Simulation summary

Compound & Space group & System & Functional & Remark & Formation energy E_f [eV] \\
\hline
LaGe2NbO8 & I-4, No. 82 & neutral Ge vacancy (site 2 of 2), 60-atom cell, μi = μi(pure element) & DFT-HSE06 & doubtful: it includes the strain energy of another functional's geometry & 8.77 \\
CuLi6B4O10 & P1, No. 1 & neutral Li vacancy (site 2 of 6), 42-atom cell, μi = μi(pure element) & DFT-PBEsol & - & 2.64 \\
CuPd3Y4 & Pmm2, No. 25 & neutral Y vacancy (next to 2 Cu and 5 Pd), 32-atom cell, μi = μi(pure element) & DFT-HSE06 & doubtful: it includes the strain energy of another functional's geometry & 3.01 \\
Rh4ZnGe2 & P4/mmm & neutral Zn vacancy, 28-atom cell, from the pure elements & PET-OMat-S (machine-learned potential) & - & 1.09 \\